r²SCAN predicts that the [1-210](20-25) symmetric tilt GB (tilt axis, then GB plane) in hcp Hf (remark: a lower structure may exist) has a shortest Hf-Hf distance of 2.95 Å.